Calculated properties

Within GGA-PBEsol, CsYTe2 (#160) is found to have a static permittivity of 13.2.
Within GGA-PBEsol, Cs2PbBr4 (#12) is found to have a static permittivity of 11.7.
Within GGA-PBEsol, TiIrP (#216) is found to have a static permittivity of 24.6.
BaTiAs2O8 (#164) was studied in GGA-PBEsol, where its static permittivity equals 28.4.
Within r2SCAN+D3(BJ), CsBeBrCl2 (#9) (+2.4% uniaxial strain parallel to [100]) is found to have a static permittivity of 5.2.
ReO3-type aluminum trifluoride was studied in r2SCAN+D3(BJ)-ATM, where its static permittivity equals 4.6. When AlF3 (R-3c) is measured, the static permittivity is 6.
AlSiO3 (P-31m) was studied in r2SCAN+D3(BJ)-ATM, where its static permittivity equals 6.8.
Within r²SCAN, Ba2La2O2Se3 (#12) is found to have a static permittivity of 15.1.